Computed values

When the aqueous cleavage of the Si-C bond of SiF-CH2 at a corner of the cage Si4(CH2)6, whose other corners bear H (a cluster model of SiC) by acid hydrolysis with H3O⁺ (3 further explicit waters, etchant at 1 mol/L, direct path with no adduct) is calculated with ωB97M-V/C-PCM//B3LYP-D4 (remark: this method missed its lab check; the change with temperature is unreliable; probably too high, as the hydronium must stay beside the bond), the log10 of the Eyring rate per bond in s⁻¹ (80 °C, 1 mol/L of etchant) is -14.6 and the log10 of the Eyring rate per bond in s⁻¹ (160 °C, 1 mol/L of etchant) is -10.8.
When Si–Si scission by aqueous NH4⁺/HF2⁻ in Si(SiH3)2(OH)-SiH3 (Si cluster model) (extra explicit H2O: 3, etchant: 1 mol/L, preassociated, mechanism: associative) is calculated with LC-ωPBE-D3(BJ)/SMD//B3LYP-D4 (remark: this method missed its lab check; the change with temperature is unreliable), the log10 of the Eyring rate per bond in s⁻¹ (80 °C, 1 mol/L of preassociated etchant) is -4.1.
We ran LC-ωPBE-D3(BJ)/SMD//B3LYP-D4 on water-induced Si–O bond scission in aqueous SiF3-OSiF3 (a molecular model of SiO2) (model with 3 extra explicit waters, reacting associatively in pure water) (remark: this method missed its lab check; the change with temperature is unreliable) and found that its log10 of the Eyring rate per bond in s⁻¹ (80 °C, in pure water) is 7.8 and its log10 of the Eyring rate per bond in s⁻¹ (160 °C, in pure water) is 7.4.
When the aqueous cleavage of the Ge-Ge bond of Ge(OGeH3)3-GeH3 (a cluster model of germanium under its native oxide) by OH⁻ (3 extra explicit H2O, [etchant] = 1 M, associative pathway) is calculated with PBE0-D3(BJ)/SMD//B3LYP-D4 (remark: this method missed its lab check; the change with temperature is unreliable; ωB97M-V's barriers for Ge and SiGe are far above those from measured etch rates), the log10 of the Eyring rate per bond in s⁻¹ (80 °C, 1 mol/L of etchant) is -0.4.
When H3PO4-mediated Si–Ge bond hydrolysis in Si(GeH3)(OH)2–GeH3 (SiGe cluster model) in water (3 extra explicit H2O, [etchant] = 1 M, associative pathway) is calculated with ωB97M-V/C-PCM//B3LYP-D4 (remark: this method missed its lab check; the change with temperature is unreliable; ωB97M-V's barriers for Ge and SiGe are far above those from measured etch rates), the log10 of the Eyring rate per bond in s⁻¹ (80 °C, 1 mol/L of etchant) is -1.1 and the log10 of the Eyring rate per bond in s⁻¹ (160 °C, 1 mol/L of etchant) is -0.6.
We ran PBE0-D3(BJ)/SMD//B3LYP-D4 on H2F3⁻ attack on a Si(OSiH3)2(OH)-OSiH3 cluster representing SiO2 with Si–O bond rupture in aqueous medium (3 extra explicit H2O, [etchant] = 1 M, associative pathway) (remark: this method missed its lab check; the change with temperature is unreliable) and found that its log10 of the Eyring rate per bond in s⁻¹ (80 °C, 1 mol/L of etchant) is 2.8.
We ran LC-ωPBE-D3(BJ)/SMD//B3LYP-D4 on HF2⁻ attack on an In(OH)2(H2O)-AsH2 cluster representing InAs with In–As bond rupture in aqueous medium (3 additional explicit water molecules, 1 M etchant, pathway in which the metal first binds the incoming group) (remark: this method missed its lab check; the change with temperature is unreliable; the metal has fewer neighbors than in many solids, so may react far more easily than its film; the metal may hold too few waters; ωB97M-V's barriers on metals are below measured ones) and found that its log10 of the Eyring rate per bond in s⁻¹ (80 °C, 1 mol/L of etchant) is 1.0.
When the aqueous cleavage of the Ti-O bond of TiF3-OTi(OH)3 (a cluster model of TiO2) by H3PO4 (3 further explicit waters, etchant at 1 mol/L, a path on which the metal first binds the new group) is calculated with r2SCAN-D4/SMD//B3LYP-D4 (remark: this method missed its lab check; the change with temperature is unreliable; the metal has fewer neighbors than in many solids, so may react far more easily than its film; the metal may hold too few waters; ωB97M-V's barriers on metals are below measured ones; forms with a further bridge, which can be much lower, were left out), the log10 of the Eyring rate per bond in s⁻¹ (80 °C, 1 mol/L of etchant) is 6.7 and the log10 of the Eyring rate per bond in s⁻¹ (160 °C, 1 mol/L of etchant) is 8.0.
We ran DLPNO-CCSD(T)/CBS//B3LYP-D4 plus ωB97M-V/SMD solvation on aqueous-phase Si-C bond scission by acidic hydrolysis (H3O⁺) in the Si(OH)3-CH2SiH3 cluster model of SiC or SiCO (no further explicit waters, etchant at 1 mol/L, direct path with no adduct) (remark: this method missed its lab check; the change with temperature is unreliable; with so few waters the separated reactants lie too high, so the etchant seems too reactive) and found that its log10 of the Eyring rate per bond in s⁻¹ (80 °C, 1 mol/L of etchant) is -7.2 and its log10 of the Eyring rate per bond in s⁻¹ (160 °C, 1 mol/L of etchant) is -4.6.
We ran PBE0-D3(BJ)/SMD//B3LYP-D4 on the aqueous cleavage of the Hf-O bond of HfF3-OSi(OH)3 (a cluster model of a silicate of Hf) by HF2⁻ (3 further explicit waters, etchant at 1 mol/L, a path on which the metal first binds the new group) (remark: this method missed its lab check; the change with temperature is unreliable; the metal has fewer neighbors than in many solids, so may react far more easily than its film; the metal may hold too few waters; ωB97M-V's barriers on metals are below measured ones; forms with a further bridge, which can be much lower, were left out) and found that its log10 of the Eyring rate per bond in s⁻¹ (80 °C, 1 mol/L of etchant) is 5.6.
We ran DLPNO-CCSD(T)/CBS//B3LYP-D4 plus ωB97M-V/SMD solvation on Si–C bond cleavage by HF in the low-k organosilicate cluster model Si(OH)F2-CH3 in aqueous solution (3 extra explicit H2O, [etchant] = 1 M, associative pathway) (remark: this method missed its lab check; the change with temperature is unreliable) and found that its log10 of the Eyring rate per bond in s⁻¹ (80 °C, 1 mol/L of etchant) is -11.7.
We ran r2SCAN-D4/SMD//B3LYP-D4 on the aqueous cleavage of the Si-Si bond of Si(OH)-Si under the dimer of a nine-atom cage cut from Si(100) and capped with H (a cluster model of silicon) by water (3 further explicit waters, in pure water, direct path with no adduct) (remark: this method missed its lab check; the change with temperature is unreliable) and found that its log10 of the Eyring rate per bond in s⁻¹ (80 °C, in pure water) is -1.6 and its log10 of the Eyring rate per bond in s⁻¹ (160 °C, in pure water) is -0.5.